First-principles data

crystal  space group  case  theory  remark  result  measured
CdSnO3 (cadmium metastannate)  R32  lattice parameters set to ZnSnO3 values  r²SCAN+rVV10  -  directionally averaged hole effective mass (harmonic mean) 1.296 m_e  -
CdZnTe2  P-4m2  +1.6% uniaxial strain parallel to [001]  PBEsol+D3(BJ)  -  directionally averaged hole effective mass (harmonic mean) 0.181 m_e; total energy per atom referenced to zero strain 0.831 meV atom⁻¹; uniaxial stress σ (positive in tension) 0.506 GPa  -
YAlSi2O7  C2/m  -  BLYP  doubtful  directionally averaged hole effective mass (harmonic mean) 2.484 m_e  -
CaSrSn2O6  P4/mmm  -  DFT-PBE  doubtful  directionally averaged hole effective mass (harmonic mean) 1.046 m_e  -
CsKPdF6  F-43m  -  DFT (LDA)  doubtful  directionally averaged hole effective mass (harmonic mean) 4.211 m_e  -
Ga4TeSeS2  -  ultrathin sheet, in-plane ε_xx = ε_yy = +4%  DFT (LDA)  doubtful  directionally averaged hole effective mass (harmonic mean) 1.466 m_e  -
PI3  R-3  at 8 GPa  DFT (LDA)  -  directionally averaged hole effective mass (harmonic mean) 0.438 m_e  -
Al2InN3  P-3m1  biaxial ε_∥ = +2%, (0001) plane  DFT (LDA)  -  directionally averaged hole effective mass (harmonic mean) 0.789 m_e  -
Ba2ZrTiO6  P4/mmm  +1.2% biaxial strain in the (001) plane  DFT-PBEsol  doubtful  directionally averaged hole effective mass (harmonic mean) 1.225 m_e  -
SnPbSeTe  Pmn21  external pressure of 1.5 GPa  DFT-PBE  -  directionally averaged hole effective mass (harmonic mean) 0.219 m_e  -
Sn3PtS6Se2  Cm  -  r²SCAN+D3(BJ)  -  directionally averaged hole effective mass (harmonic mean) 0.600 m_e  -
GeO (germanium(II) oxide)  -  ultrathin sheet  DFT-PBEsol  doubtful  directionally averaged hole effective mass (harmonic mean) 1.762 m_e  -
BaSrTi2O6  Pm  +1.2% biaxial strain in the (001) plane  DFT-PBEsol  doubtful  directionally averaged hole effective mass (harmonic mean) 1.237 m_e  -
SnBr4 (stannic bromide)  P21/c  applied [010]–[001] shear of +1.5%  rev-vdW-DF2  doubtful  directionally averaged hole effective mass (harmonic mean) 1.237 m_e  -
titania(B)  C2/m  -  GFN1-xTB (tight binding)  doubtful  directionally averaged hole effective mass (harmonic mean) 3.046 m_e  TiO2 (anatase, I41/amd): hole mass 0.8 m_e
PbSi4C5  I-4  -  MS2  -  directionally averaged hole effective mass (harmonic mean) 1.439 m_e  -
SrLuCuS3  Cmcm  -  AM05  -  directionally averaged hole effective mass (harmonic mean) 0.550 m_e  -
Sn4S2TeSe  Pm  -  DFT (LDA)  -  directionally averaged hole effective mass (harmonic mean) 0.709 m_e  -
LiNbO3-type manganese(II) titanate  -  external pressure of 2 GPa  DFT (r2SCAN)  doubtful  directionally averaged hole effective mass (harmonic mean) 4.649 m_e  -
GeBi2Te4  R-3m  -  r²SCAN+rVV10  -  directionally averaged hole effective mass (harmonic mean) 0.169 m_e  -
Sr2TiSnO6  Fm-3m  biaxial ε_∥ = -2%, (001) plane  DFT-PBEsol  doubtful  directionally averaged hole effective mass (harmonic mean) 1.066 m_e  -
W4S5Se3  Cm  +1% uniaxial strain along [001]  PBE+D3(BJ)  -  directionally averaged hole effective mass (harmonic mean) 0.682 m_e; total energy per atom referenced to zero strain 1.189 meV atom⁻¹; uniaxial stress σ (positive in tension) 2.158 GPa  -
Cs2Tl2Br3Cl3  Fmm2  -  DFT-PBEsol  -  directionally averaged hole effective mass (harmonic mean) 0.491 m_e  -
Sc7InN8  C2/m  biaxial ε_∥ = -0.5%, (010) plane  DFT-PBE  -  directionally averaged hole effective mass (harmonic mean) 0.427 m_e; total energy per atom referenced to zero strain 0.796 meV atom⁻¹; avg. in-plane stress (+ = tension) -2.227 GPa  -